Computed values

hybrid DFT (HSE06) gives SrTl2Sb2 [R-3m, #166] (remark: doubtful: it includes the strain energy of another functional's geometry) an E_f of -0.39 eV atom⁻¹. DFT (PBEsol) predicts that Au2CuSn [Pm] has an electronic DOS in a window of about ±0.2 eV centered on the Fermi energy of 0.326 states/eV per atom, a G_Hill of 19.08 GPa, a Hill-averaged Young's modulus of 53.23 GPa, an orientationally averaged unscreened plasma frequency of 6.909 eV, a directionally averaged resistivity–mean free path product of 11.00 10⁻¹⁶ Ω m² and a Poisson's ratio (Hill) of 0.395. RPA@r2SCAN predicts that CuSiPS [R3m, #160] has an E_f of -0.45 eV atom⁻¹. DFT (PBEsol) predicts that Ag2Pd3Zn [P4/mmm, #123] has an electronic DOS in a window of about ±0.2 eV centered on the Fermi energy of 0.329 states/eV per atom. DFT (PBEsol) predicts that LiBa2NS [P4/mmm, #123] has a C33 of 89.32 GPa, a C44 of 20.11 GPa, a Poisson's ratio (Hill) of 0.254, a polycrystalline P-wave velocity of 4.345 km/s, a speed of sound (shear waves, polycrystal) of 2.494 km/s and a Debye temperature from elastic constants of 289.3 K. DFT (PBEsol) gives Cs2SnCl4Br2 [I4/mmm, #139] (remark: doubtful) a m_h* (harmonic average over directions) of 1.315 m_0. rVV10 gives HfSeTe [P-3m1, #164] an electronic DOS in a window of about ±0.2 eV centered on the Fermi energy of 0.252 states/eV per atom. rVV10 predicts that Zr2TeSe6 [C2/m, #12] has an E_f of -0.85 eV atom⁻¹. DFT (PBEsol) gives AlInWO6 [P312, #149] a static relative permittivity of 28.2. GFN1-xTB (tight binding) gives Sn3Ge8Si [P3m1, #156] an incompressibility of 66 GPa. optB88-vdW predicts that Ba3SrI4Br4 [Pm, #6] (remark: doubtful: it includes the strain energy of another functional's geometry) has an excess enthalpy over a mechanical mixture of Pnma BaIBr and Pnma SrIBr of 3.555 meV/atom. PET-MAD-S 1.6 (machine-learned potential) gives Na2SCl4IBr [I4] an atomic volume of 28.7 Å3/atom.